Calculated properties

Compound	Case	Method	Remark	Result
elementary step cyclo[C(C(C)(CH))CCC(CH₃)(O)CHCH]* + O* -> cyclo[C(C(C)₂)CCC(CH₃)(O)CHCH]* + OH* on the Ru(10-11) surface	-	optB88-vdW//rev-vdW-DF2	not checked against measurements	reaction energy for separately adsorbed reactants and products 0.84 eV
otherwise clean Si(001) 2×1 surface with one C atom in the nearest equivalent outermost-layer site not bonded to the site	reaction SiH2Cl* → SiH2* + Cl* (decomposition of an adsorbed fragment; the group's Cl moves to a surface Si atom that is three or more bonds from its site, and its Si atom bonds to a surface Si atom that is two bonds from its site) at the two atoms of one dimer (Si-SiH2Cl and Si-Cl), lateral cell area of 2.36 nm²	HSE06-D3(BJ)//r2SCAN+rVV10	not checked against measurements; a state with two lone dangling bonds may have a lower, spin-polarized form	reaction energy ΔE -0.54 eV
a-HfO₂ with an OH site density of 6.7 sites/nm²	reaction O-[C4H12NSi]* + HfI4 → O-HfI3* + [C4H12NSi]I at a full inhibitor layer of bis(dimethylamino)dimethylsilane (bound by SiMe2(NMe2)2 + H* → SiC4H12N* + C2H7N; 1.7 per nm²), slab cell with a surface area of 1.19 nm²	HSE06-D3(BJ)//r2SCAN+rVV10	not checked against measurements; one patch of a glass that a learned potential made	energy change of reaction from isolated reactants to adsorbed products -0.79 eV; ΔE_rxn (separated reactants → separated products) -0.27 eV
dissociation of adsorbed Si₃H₈ into adsorbed SiH₃SiHSiH₃ and H on Ni/Si-terminated NiSi(111) at a preadsorbed Si coverage of 2.6 nm⁻²	lateral cell area: 1.16 nm²	RPBE//rev-vdW-DF2	not checked against measurements	reaction energy for separately adsorbed reactants and products -0.78 eV
AlN(0001) surface with three quarters of its outermost Al atoms capped by NH₂ and the remainder by NH₃	etch step *Al + *NH2 + HI(g) → *Al-I + NH3(g) (HI turning NH2 into NH3), 1.00 nm² slab model	rev-vdW-DF2//r2SCAN+rVV10	not checked against measurements; other bonds change too; the polar slab has an unscreened field	ΔE (separated reactants → separated products) 1.47 eV
methylated a-SiO₂ representing SiOCH, with surface densities of 2.8 nm⁻² for Si-CH₃ and 1.4 nm⁻² for OH	reaction O-H* + Mo(NtBu)2(NMe2)2 → O-Mo(NtBu)2(NMe2)* + HNMe2 (Mo(NtBu)2(NMe2)2 = bis(tert-butylimido)bis(dimethylamido)molybdenum), slab cell with a surface area of 1.45 nm²	ωB97M-V//r2SCAN+rVV10	not checked against measurements; one patch of a glass that a learned potential made; the slab may have a lower form	energy change of reaction from isolated reactants to adsorbed products -1.89 eV; ΔE_rxn (separated reactants → separated products) -1.03 eV; E_des of the gaseous product 0.86 eV
loss of one Br atom from adsorbed SiH₂Br to the surface, forming SiH₂* and Br*, on Si-terminated WSi₂(112) in the tetragonal phase	-	rev-vdW-DF2	not checked against measurements	reaction energy for separately adsorbed reactants and products -0.54 eV
the reaction CNCNC* → CNC* + CN* on Ni(111)	-	r2SCAN+rVV10//rev-vdW-DF2	not checked against measurements	reaction energy for separately adsorbed reactants and products -0.28 eV